formula & case & theory & remark & result \\
\hline
a-MgAl$_2$O$_4$ & one H2O molecule, at one cell's lowest site, centred 2.03 Å from the nearest atom of the undisturbed glass, closest contact H to O 1.47 Å, at rest & r2SCAN+rVV10 & a learned potential made the glass; bonds of the glass change; for the intact gas, which may also react with the glass & harmonic wavenumber of the guest with the glass held still (highest mode) 3000 cm-1; harmonic wavenumber of the guest with the glass held still (2nd highest mode) 2780 cm-1; harmonic wavenumber of the guest with the glass held still (3rd highest mode) 1650 cm-1; harmonic wavenumber of the guest with the glass held still (4th highest mode) 1180 cm-1; harmonic wavenumber of the guest with the glass held still (5th highest mode) 1050 cm-1; harmonic wavenumber of the guest with the glass held still (6th highest mode) 760 cm-1 \\
a-C:H network whose H atomic fraction is 36% (represented by C$_{96}$H$_{54}$) & one CO2 molecule, at one cell's bottleneck, in a ring of 23 C atoms, centred 1.52 Å from the nearest atom of the undisturbed glass, closest contact O to H 1.83 Å, at the transition state & r2SCAN+rVV10 & the glass is a bond-switching model; for the intact gas, which may also react with the glass & harmonic wavenumber of the guest with the glass held still (highest mode) 2440 cm-1; harmonic wavenumber of the guest with the glass held still (2nd highest mode) 1360 cm-1; harmonic wavenumber of the guest with the glass held still (3rd highest mode) 550 cm-1; harmonic wavenumber of the guest with the glass held still (4th highest mode) 510 cm-1; harmonic wavenumber of the guest with the glass held still (5th highest mode) 380 cm-1; harmonic wavenumber of the guest with the glass held still (6th highest mode) 230 cm-1 \\
a-GeSe$_2$ & one Xe atom, at one cell's lowest site, centred 3.24 Å from the nearest atom of the undisturbed glass, closest contact Xe to Se 3.78 Å, at rest & r2SCAN+rVV10 & a learned potential made the glass & harmonic wavenumber of the guest with the glass held still (highest mode) 60 cm-1; harmonic wavenumber of the guest with the glass held still (2nd highest mode) 40 cm-1; harmonic wavenumber of the guest with the glass held still (3rd highest mode) 30 cm-1 \\
amorphous Ta3N5 & one He atom, at one cell's lowest site, centred 2.53 Å from the nearest atom of the undisturbed glass, closest contact He to N 2.57 Å, at rest & r2SCAN+rVV10 & a learned potential made the glass & harmonic wavenumber of the guest with the glass held still (highest mode) 380 cm-1; harmonic wavenumber of the guest with the glass held still (2nd highest mode) 380 cm-1; harmonic wavenumber of the guest with the glass held still (3rd highest mode) 180 cm-1 \\
a-CaMgSi$_2$O$_6$ & one N2 molecule, at one cell's bottleneck, in a ring of 2 Ca, 1 Mg, 3 Si and 6 O atoms, centred 1.46 Å from the nearest atom of the undisturbed glass, closest contact N to O 2.38 Å, at the transition state & r2SCAN+rVV10 & a learned potential made the glass; bonds of the glass change; a lower path may be missing & harmonic wavenumber of the guest with the glass held still (highest mode) 2440 cm-1; harmonic wavenumber of the guest with the glass held still (2nd highest mode) 360 cm-1; harmonic wavenumber of the guest with the glass held still (3rd highest mode) 310 cm-1; harmonic wavenumber of the guest with the glass held still (4th highest mode) 230 cm-1; harmonic wavenumber of the guest with the glass held still (5th highest mode) 190 cm-1 \\
silicon-rich hydrogenated amorphous silicon nitride (SiN:H) with 13% H (modelled as Si52N56H16) & one He atom, at one cell's lowest site, centred 2.52 Å from the nearest atom of the undisturbed glass, closest contact He to H 2.56 Å, at rest & r2SCAN+rVV10 & the glass is a bond-switching model & harmonic wavenumber of the guest with the glass held still (highest mode) 180 cm-1; harmonic wavenumber of the guest with the glass held still (2nd highest mode) 90 cm-1; harmonic wavenumber of the guest with the glass held still (3rd highest mode) 60 cm-1 \\
a-As$_2$Se$_3$ & one triplet O2 molecule, at one cell's bottleneck, centred 1.79 Å from the nearest atom of the undisturbed glass, closest contact O to Se 2.81 Å, at the transition state & r2SCAN+rVV10 & a learned potential made the glass; the search can miss sites where the gas takes an electron or reacts; a lower path may be missing; the top is approximate, as no saddle converged & harmonic wavenumber of the guest with the glass held still (highest mode) 1500 cm-1; harmonic wavenumber of the guest with the glass held still (2nd highest mode) 190 cm-1; harmonic wavenumber of the guest with the glass held still (3rd highest mode) 170 cm-1; harmonic wavenumber of the guest with the glass held still (4th highest mode) 140 cm-1; harmonic wavenumber of the guest with the glass held still (5th highest mode) 90 cm-1 \\
amorphous MgSiO3 & one He atom, at one cell's lowest site, centred 2.52 Å from the nearest atom of the undisturbed glass, closest contact He to Mg 2.49 Å, at rest & r2SCAN+rVV10 & a learned potential made the glass; bonds of the glass change & harmonic wavenumber of the guest with the glass held still (highest mode) 230 cm-1; harmonic wavenumber of the guest with the glass held still (2nd highest mode) 210 cm-1; harmonic wavenumber of the guest with the glass held still (3rd highest mode) 120 cm-1 \\